Computed values

r2SCAN+rVV10//rev-vdW-DF2 predicts that the reaction Mo(C2H4)Cp2Cl* → MoCp2Cl* + C2H4* on Mo(110) (remark: this method puts whole depositions too far uphill) has a reaction energy E_rxn, non-interacting separate adsorbates of -0.01 eV.

optB88-vdW//r2SCAN+rVV10 gives the reaction aniline → NHPh* + H* (by N-H scission, opening one of the surface's Si-O bonds) on dehydrated amorphous SiO2 with 1.4 free OH groups per nm² and strained, exposed Si atoms (cell footprint 1.45 nm²) (remark: not checked against measurements; one patch of a glass that a learned potential made; the slab has a lower form) an adsorbed-product state energy with respect to the isolated reactants of -2.02 eV.

r2SCAN+rVV10//rev-vdW-DF2 gives the reaction HCN* → CH* + N* on Si-terminated PtSi(011) (axes b < a < c) (remark: not checked against measurements; the surface itself rearranges) a reaction energy E_rxn, non-interacting separate adsorbates of 1.45 eV.

rev-vdW-DF2 gives the reaction CH2CHCCH2O* → CHCHCCH2O* + H* on Ru(10-11) (remark: not checked against measurements) a reaction energy E_rxn, non-interacting separate adsorbates of -0.25 eV.

RPBE//rev-vdW-DF2 predicts that PF* → F* + P* on Si-terminated CoSi2(111) (remark: not checked against measurements) has a reaction energy E_rxn, non-interacting separate adsorbates of -0.65 eV.

optB88-vdW//rev-vdW-DF2 predicts that the reaction AlH3Cl* → AlH2Cl* + H* on Ir(111) (remark: this method puts whole depositions too far uphill; a bond is so stretched that an adsorbate may be little more than its pieces) has a reaction energy E_rxn, non-interacting separate adsorbates of 0.00 eV.

RPBE//rev-vdW-DF2 predicts that SiH2* dissociation into SiH* and H* on the Si-terminated C49-TiSi2(021) surface (a < c < b) (remark: not checked against measurements) has a reaction energy E_rxn, non-interacting separate adsorbates of -0.53 eV.

optB88-vdW//r2SCAN+rVV10 predicts that the reaction O-H* + HfI4 → O-HfI3* + HI on TiN(111) with a full monolayer of O at the next-layer N lattice sites and 1/3 ML H bonded to O (cell footprint 0.93 nm²) (remark: not checked against measurements) has an adsorbed-product state energy with respect to the isolated reactants of -1.21 eV, a ΔE_rxn (separated reactants → separated products) of -0.77 eV and a product desorption energy of 0.44 eV.